W (110), bare, reaction WCl5 → WCl4* + Cl* at a full inhibitor layer of (dimethylamino)trimethylsilane (bound by SiMe3(NMe2) → SiC5H14N* + ½ H2; 2.0 per nm²), less one molecule per cell,, in-plane cell area 1.48 nm², pressure of the gas 10 Pa by transition-state theory on rev-vdW-DF2//r²SCAN+rVV10 (remark: not checked against measurements; from a constrained structure, not a true saddle; other bonds change too; with estimated vibrations) -> log10(k$_{rev}$/s⁻¹) at 400 °C 7.6
pristine (100) surface of TiN, reaction Hf(NMe2)4 → C8H23HfN4* + H* (by C-H scission, on the surface's metal atoms; Hf(NMe2)4 = tetrakis(dimethylamido)hafnium) at a full inhibitor layer of pyridine (bound by pyridine → C5H4N* + ½ H2; 4.5 per nm²), less one molecule per cell,, in-plane cell area 1.78 nm², pressure of the gas 10 Pa by transition-state theory on optB88-vdW//r²SCAN+rVV10 (remark: not checked against measurements; a higher saddle may lie on the way; with estimated vibrations) -> log10(k$_{rev}$/s⁻¹) at 250 °C 11.6, lg of the reactive collision probability at the surface at 250 °C -25.5
bare Ru(0001), reaction Ru(tmm)(CO)3 → C7H5O3Ru* + H* (by C-H scission; Ru(tmm)(CO)3 = tricarbonyl(trimethylenemethane)ruthenium), 1.01 nm² cell, gas at 10 Pa by transition-state theory on r²SCAN+rVV10 (remark: this method missed its lab check on sticking probabilities; with estimated vibrations) -> log10(k$_{rev}$/s⁻¹) at 250 °C 6.9, lg of the reactive collision probability at the surface at 250 °C 0.0
amorphous HfO$_2$ with 6.7×10¹⁴ OH/cm², reaction [C4H4N]* + HfCl4 → Cl* + [C4H4N]HfCl3 at a full inhibitor layer of pyrrole (bound by pyrrole + OH* → C4H4N* + H2O; 3.3 per nm²), less one molecule per cell,, in-plane cell area 1.19 nm², pressure of the gas 10 Pa by transition-state theory on rev-vdW-DF2//r²SCAN+rVV10 (remark: not checked against measurements; from a constrained structure, not a true saddle; in the adsorbed product the ligand only bridges to the surface; one patch of a glass that a learned potential made; the products lie above the transition state; with estimated vibrations) -> log10(k$_{rev}$/s⁻¹) at 250 °C 11.3